Crystal	System	Method	Remark	IR intensity loss per cell (equivalent single line of the same peak height) [km/mol]
OH-terminated amorphous SiO2 (4.1 OH nm⁻²)	loss peak (mostly the O-H stretch of hydrogen-bonded OH bonded to Si; the lower in wavenumber of 2 such) in the infrared difference spectrum (after less before, reacting groups only, field normal to the surface, 20 cm-1 line width) of the step O-H* + O-SiMe2(NMe2)* → (O)2SiMe2* + HNMe2 (earlier: SiMe2(NMe2)2 binds at O-H and loses NMe2 as HNMe2), 1.5 nm² cell	r2SCAN+rVV10	not checked against measurements; one small patch, and a learned potential made the glass; the product may have lower forms	170
H-terminated Si(001)-(2×1)	loss peak (mostly the Ge-H stretch of GeH2 bonded to two Si; the higher in wavenumber of 2 such) in the infrared difference spectrum (after less before, reacting groups only, field normal to the surface, 20 cm-1 line width) of the step H* + H* → H2(g) (with one atom from each of two neighbouring top atoms that aren't dimerised (SiH-H and GeH-H); each site atom also has an outer H), 2.4 nm² cell	r2SCAN+rVV10	not checked against measurements; this method's intensities are noisy on Si and Ge, and weak ones by twofold or more; the product may have lower forms	9.4
hydroxylated monoclinic HfO2(001), with 7.6 bridging OH per nm²	loss peak (mostly the O-H stretch of OH bonded to two Hf) in the infrared difference spectrum (after less before, reacting groups only, field normal to the surface, 20 cm-1 line width) of the step O-H* + HfCl4 → O-HfCl3* + HCl, 1.1 nm² cell	r2SCAN+rVV10	not checked against measurements; the product may have lower forms	16